Computed values

Calculations on RbTl₂NbO₄ (Pmn2₁, orthorhombic) with r2SCAN+rVV10 yield an electrons per atom (filled shells, Rb 4p) of 5.9, a band centre from the valence band top (filled shells, Rb 4p) of -9.83 eV, an electrons per atom (filled shells, Tl 6s) of 1.7, a band centre from the valence band top (filled shells, Tl 6s) of -3.75 eV, an electrons per atom (filled shells, Tl 6p) of 0.7 and a band centre from the valence band top (filled shells, Tl 6p) of -2.79 eV.

Calculations on Y2Ag5F12 (C2/m) with r2SCAN yield an energy above hull of 125 meV/atom, a cohesive energy of 4.21 eV/atom and a density of 5.25 g/cm³.

With r2SCAN, we obtain for Mg₃Ga (P6₃/mmc, hexagonal) a colour CIELAB (L*) of 92, a colour CIELAB (a*) of -1, a colour CIELAB (b*) of -2 and a colour CIELAB (C*) of 3.

Calculations on Ba₂Pd₄In₅ (Fmmm, orthorhombic) with r2SCAN yield a volume of 25.3 Å³/atom.